Calculated properties

[DFT-r2SCAN] Al on Ga's site with added F near the interface of amorphous HfO2 on amorphous InGaZnO4, 2.9 Å into the amorphous InGaZnO4 from interface 1 (remark: one site in one model; not checked against measurements): energy required to remove the F atom to a free neutral atom at fixed defect charge +1 = 2.70 eV, energy required to remove the F atom to a free neutral atom at fixed defect charge 0 = 2.68 eV, fluorine binding energy (positive when bound, relative to the free atom) for EF at the top of the valence band of amorphous InGaZnO4 = 2.70 eV
[DFT-r2SCAN] V_O with extra F near the Al2O3-on-4H-SiC(0001) interface, 0.8 Å into the amorphous Al2O3 from interface 1, the Si face, (0001), of 4H-SiC against Al2O3 (remark: one site in one model; includes a wider rearrangement of the stack; not checked against measurements): energy required to remove the F atom to a free neutral atom at fixed defect charge 0 = 4.43 eV, energy gain on capture of a neutral F atom from vacuum (Fermi level at the centre of the 4H-SiC gap, positive if exothermic) = 6.30 eV, binding energy relative to an isolated F atom with the Fermi level at the conduction band minimum of 4H-SiC (positive = bound) = 5.03 eV
[HISS] interfacial N dangling bond backed by two Ga and one Al, with F added, in Si3N4 on the polar faces of Al0.25Ga0.75N, 1.0 Å into the Al0.25Ga0.75N from interface 2, the N face, (000-1), of Al0.25Ga0.75N against Si3N4 (remark: one site in one model; the defect moves or rebonds away from this site; the site was built around H, so may be tight; a lower structure may be missing; the passivant doesn't stay bonded at the defect; its depth differs with its charge; not checked against measurements): energy required to remove the F atom to a free neutral atom at fixed defect charge -1 = 3.28 eV, F binding energy relative to the gas-phase atom (positive when bound, EF midway between the VBM and CBM of Al0.25Ga0.75N) = 3.42 eV, E_bind(F) (isolated-atom reference, exothermic positive, EF = E_CBM of Al0.25Ga0.75N) = 5.72 eV
[HISS] N_O-F complex near the a-Al2O3/a-InGaZnO4 interface, 2.5 Å into the amorphous InGaZnO4 from interface 1 (remark: one site in one model; includes a wider rearrangement of the stack; an unsure charge correction; not checked against measurements): energy required to remove the F atom to a free neutral atom at fixed defect charge +4 = 3.83 eV